Computed values

Calculations on wurtzite AlN with Ga on 66.7% of the cation sites (stress-free, one quasi-random Ga32Al16N48 cell) with LDA (remark: the same calculation in r2SCAN+rVV10 missed its lab check) yield an electronic dielectric constant in the basal plane of 5.19 and a high-frequency dielectric constant parallel to the c axis of 5.37.
With GGA-PBEsol, we obtain for wz-GaN with a cation-site Gd concentration of 25% (stress-free, one quasi-random Ga36Gd12N48 cell) (remark: the same calculation in r2SCAN+rVV10 missed its lab check) an electronic dielectric constant in the basal plane of 6.64 and a high-frequency dielectric constant parallel to the c axis of 6.72.
With r²SCAN, we obtain for wz-AlN with a cation-site Sc concentration of 25% (stress-free, one quasi-random Al36Sc12N48 cell) (remark: the same calculation in r2SCAN+rVV10 missed its lab check) an electronic dielectric constant in the basal plane of 4.77 and a high-frequency dielectric constant parallel to the c axis of 4.99.
Calculations on w-Zn₀.₆₇Mg₀.₃₃O with 8.33% In and 4.17% compensating vacancies on the cation sublattice (stress-free, one quasi-random Zn26Mg16In4O48 cell) with LDA (remark: the same calculation in r2SCAN+rVV10 missed its lab check) yield an electronic dielectric constant in the basal plane of 4.06 and a high-frequency dielectric constant parallel to the c axis of 4.17.